Simulation summary

When LaYAsS (R3m, No. 160) is calculated with r2SCAN+rVV10, the interband part of Im ε(ω) at a photon energy of 0.5 eV is 7.6, the interband part of Im ε(ω) at a photon energy of 0.75 eV is 1.8, the interband part of Im ε(ω) at a photon energy of 1 eV is 0.78, the interband part of Im ε(ω) at a photon energy of 1.25 eV is 0.46, the interband part of Im ε(ω) at a photon energy of 1.5 eV is 0.38 and the interband part of Im ε(ω) at a photon energy of 2 eV is 1.2.
We ran r2SCAN meta-GGA on YAu2Sn (P63/mmc) and found that its nearest-neighbour spacing d(Au–Au) is 2.83 Å, its minimum Au–Sn interatomic distance is 2.85 Å and its minimum Y–Au interatomic distance is 3.03 Å.
We ran r2SCAN meta-GGA on Nb₂PdCu (P4/mmm, No. 123) and found that its bulk modulus K is 188 GPa.
We ran r2SCAN+rVV10 on Ba₂Ni₂Ge (R3̄m, No. 166) and found that its unscreened intraband plasma energy is 3.46 eV, its minimum unscreened ħω_p over polarizations is 1.58 eV, its energy of the lowest-lying plasmon is 9.90 eV, its −ε′/ε″ (633 nm) is 0.02, its solar absorptance of an opaque sample is 49 % and its luminous transmittance T_lum for a 10 nm thin film is 39 %.